Compound; Symmetry; System; Method; Remark; Result
(100) Ru1 Sc2 Zn4 surface; P4/nmm, no. 129; d_slab = 10.0 Å; DFT-HSE06; -; computed electronic band gap 0.00 eV
delafossite CuInO2; -; substitutional Nb on the In site (Nb(In)), sublattice concentration 1/7; DFT-HSE06; doubtful: it includes the strain energy of another functional's geometry; substitutional energy -0.76 eV